Crystal	Symmetry	measured	Theory	Highest mode slope [cm-1/GPa]	Highest mode Gruneisen parameter	Least Gruneisen parameter of modes from 50 cm-1	Bulk modulus [GPa]
beta-manganese tetraborate	-	-	r2SCAN+U	3.9	0.72	0.01	221
Rh2SrGe2	No. 139	-	r2SCAN meta-GGA	2.9	0.94	0.9	84
CrB-type strontium monogermanide	-	-	r2SCAN meta-GGA	7.4	1.58	0.8	42
yttrium oxyfluoride	No. 62	-	r2SCAN meta-GGA	3.9	0.86	-4.0	129
niobium iron antimonide	No. 216	-	r2SCAN meta-GGA	2.8	1.87	1.87	179
DyBa2SbO6	No. 225	-	r2SCAN meta-GGA	8.0	1.54	0.37	147
ZrGaLaO5	No. 15	-	r2SCAN meta-GGA	6.4	0.88	-2.5	109
titanite-type CaGe2O5	No. 15	-	r2SCAN meta-GGA	6.6	1.01	-1.9	135
YAsSe	No. 62	-	r2SCAN meta-GGA	1.5	0.57	-0.2	78
Hf	P63/mmc	Hf (phase not stated): bulk modulus = 109 GPa (298 K, isothermal)	r2SCAN meta-GGA	1.8	1.70	-0.6	106
Na2CuP2O7	C2/c	-	r2SCAN meta-GGA	7.6	0.29	-1.1	47
PtMgLa2O6	No. 14	-	r2SCAN meta-GGA	7.2	1.68	-1.37	156